Computed values

unsupported 6-cation-layer ZrO<sub>2</sub> (010) slab cleaved from the monoclinic P21/c phase, each surface carrying 1 added HCl per 27 Å² | HSE06 on r2SCAN+rVV10 geometries (remark: this method missed its lab check; sensitive to the arrangement of H; the k-mesh can miss a band edge) | IP (bulk VBM, average of both sides): 9.09 eV
unsupported 8-cation-layer Hf<sub>0.5</sub>Zr<sub>0.5</sub>O<sub>2</sub> (011) slab cleaved from the monoclinic P21/c phase, alternating Hf/Zr atomic layers, clean surfaces | one-shot HSE06 on r2SCAN+rVV10 orbitals and geometries (remark: this method missed its lab check; the k-mesh can miss a band edge) | IP (bulk VBM, average of both sides): 7.04 eV
freestanding (110)-oriented tetragonal HfO<sub>2</sub> (P42/nmc) thin film with a thickness of 7 cation layers, indexed with a = 3.6 Å, b = 3.6 Å, c = 5.2 Å, no adsorbates, symmetry imposed | r2SCAN+rVV10 (remark: not checked against measurements; keeps its phase only while its symmetry is held; the k-mesh can miss a band edge) | mean IE of the two faces: 7.52 eV | mean electron affinity of the two faces: 3.57 eV | calculated energy band gap (counting any surface states): 3.95 eV